Simulation summary

GGA-PBEsol gives tetragonal FeSn2 (iron distannide) (space group I4/mcm, #140) a net magnetic moment μ of 0.00 Bohr magnetons per atom.

r2SCAN meta-GGA gives a H_{i} center in trigonal hafnium aluminum carbide (HfAl4C4) (space group P-3m1, #164) a binding energy for single-H insertion of 0.05 eV, a ΔV_rel(H_i) of 1.4 Å^3 and a M_tot(host cell + one H atom) − M_tot(host cell) of 0.00 μ_B.

r2SCAN meta-GGA gives rhombohedral scandium osmium oxide (Sc6OsO12) (space group R-3, #148) a ρ of 5.04 g/cm^3, a ΔE vs. competing phases of 0 meV/atom and a cohesion energy of 6.76 eV/atom.

r2SCAN meta-GGA gives a (113)-oriented tetragonal Ti-Mo compound TiMo7 surface (space group P4/mmm, #123) a surface energy of 3.19 J/m^2.

r2SCAN meta-GGA gives a (11-20)-oriented rhombohedral Cu3 Mg2 O6 Sb1 surface (space group R-3c, #167) an ionisation energy of 4.97 eV.

r2SCAN meta-GGA gives orthorhombic perovskite SrOsO3 a mean atomic volume of 12.3 A^3/atom.

r2SCAN+U gives RaV4O10 (space group P-1) a ρ of 4.74 g/cm^3 and a ΔE vs. competing phases of 30 meV/atom.

r2SCAN meta-GGA predicts that monoclinic P1 Pt8 Si2 (space group C2/m, #12) has a mean atomic volume of 14.9 A^3/atom.